First-principles data

1. PdAsS in P2₁3: DFT-r2SCAN phonon-limited resistivity at 300 K along the best direction in r2SCAN, with any correction for spin-orbit coupling 51.54 μΩ cm
2. Os₂NbGa(210) in Fm3̄m: DFT-r2SCAN work function 4.06 eV
3. hexagonal Ta₂N in P3̄1m: DFT-r2SCAN width of the hyperbolic range of photon energy 0.00 eV, chroma C* 4, lightness L* 77, redness a* -1, yellowness b* 4, least plasma energy over polarisations 3.28 eV
4. Zr₄RhGa in I422: DFT-r2SCAN formation energy -0.55 eV/atom
5. SrAlF5 in P21/c: DFT-HSE06 computed least direct gap 9.94 eV, computed band gap with spin-orbit coupling 9.92 eV
6. bcc V: r²SCAN, with independent particles film's extinction coefficient k at 193 nm 2.14, film's refractive index n at 193 nm 0.58
7. Ta₄Ga₂C in Pbam: DFT-r2SCAN phonon-limited resistivity at 300 K along the best direction 21.54 μΩ cm
8. Ba₄OF₆ in P4₂/nmc, temperature: 300, mass of: F, mass: 127.6: Boltzmann equation in r²SCAN, with F's mass set to 127.6 share of the lattice thermal conductivity that is tunnelling between modes at 300 K by the Boltzmann equation in r2SCAN, with one element's mass changed 10.92 %, share of the heat-carrying phonons' scattering that is by four-phonon collisions at 300 K by the Boltzmann equation in r2SCAN, with one element's mass changed 7.7 %, free path beyond which half of the heat is carried at 300 K by the Boltzmann equation in r2SCAN, with one element's mass changed 27.0 nm, lattice thermal conductivity along a at 300 K by the Boltzmann equation in r2SCAN, with one element's mass changed 1.87 W/(m K), lattice thermal conductivity along b at 300 K by the Boltzmann equation in r2SCAN, with one element's mass changed 1.87 W/(m K), lattice thermal conductivity along c at 300 K by the Boltzmann equation in r2SCAN, with one element's mass changed 1.86 W/(m K)
9. ZnHfO₃ in R3̄c: DFT-r2SCAN shear modulus 90 GPa, Young's modulus 234 GPa
10. Hf₃MoZn₂ in Cmmm: phonons alone in r²SCAN, at 300 K mean free path of electrons at 300 K in r2SCAN 2.6 nm
11. Mg2Zn3Al in R-3m: G0W0 from r²SCAN lifetime of electrons at 2 eV by G0W0 10.8 fs, inelastic mean free path of electrons at 2 eV by G0W0 13.8 nm, inelastic mean free path of electrons at 5 eV by G0W0 3.31 nm, lifetime of holes at 2 eV by G0W0 10.5 fs, inelastic mean free path of holes at 2 eV by G0W0 10.1 nm
12. GeS2 in I-42d: a calculation of effective masses (r²SCAN on HSE06's structure, without spin-orbit coupling) density-of-states mass of the electrons 2.83 mₑ, density-of-states mass of the holes 2.40 mₑ, mean hole mass 1.55 mₑ, electrons' least distance to the next band, among the states near their edge 0.00 eV, electron mass in the lightest direction 0.82 mₑ, electron mass in the heaviest direction 1.49 mₑ